DFT results

| crystal | symmetry | case | method | workfunction [eV] | expt. |
|---|---|---|---|---|---|
| Ba-Au compound BaAu | P-6m2, No. 187 | (11-21)-oriented surface | GGA-PBE | 2.23 | - |
| diamond cubic Si | - | (111)-oriented surface | r2SCAN meta-GGA | 4.70 | work function 4.8 eV (single crystal, (111) face, cleaved surface, p-type 200 ohm cm) |
| cubic Laves phase ZrW2 | - | (111)-oriented surface | r2SCAN meta-GGA | 3.00 | - |
| Y-Mg-Ni compound Y2MgNi2 | P4/mbm, No. 127 | (201)-oriented surface, without spin polarization | r2SCAN meta-GGA | 3.35 | - |
| lanthanum iridium silicide LaIrSi | P213, No. 198 | (210)-oriented surface | r2SCAN meta-GGA | 3.50 | - |
| hafnium iridium silicide HfIrSi | Pnma, No. 62 | (210)-oriented surface | r2SCAN meta-GGA | 4.45 | - |
| neodymium copper silicide NdCuSi | P63/mmc, No. 194 | (10-12)-oriented surface | r2SCAN meta-GGA | 3.54 | - |
| palladium protactinium selenide Pd3PaSe4 | P42/mmc, No. 131 | (001)-oriented surface | r2SCAN+rVV10 | 5.45 | - |
| thorium bismuth antimonide Th2BiSb3 | P-4m2, No. 115 | (001)-oriented surface | r2SCAN+rVV10 | 4.90 | - |
| cerium nitride CeN | Fm-3m, No. 225 | (100)-oriented surface | GGA-PBE | 1.75 | - |
| barium cobalt germanide BaCo2Ge2 | I4/mmm, No. 139 | (001)-oriented surface, without spin polarization | GGA-PBE | 1.46 | - |
| BaPd2Si | Pmmn | (100) surface | r2SCAN meta-GGA | 2.86 | - |
| thorium silicide ThSi | Cmcm, No. 63 | (131)-oriented surface | GGA-PBE | 3.05 | - |
| half-Heusler MgNiSb | F-43m, No. 216 | (110)-oriented surface, without spin polarization | r2SCAN meta-GGA | 4.26 | - |
| Hf-Pt compound HfPt2 | Pnma, No. 62 | (013)-oriented surface | r2SCAN meta-GGA | 4.64 | - |
| HfP2 | Pnma | (210) surface | r2SCAN meta-GGA | 4.34 | - |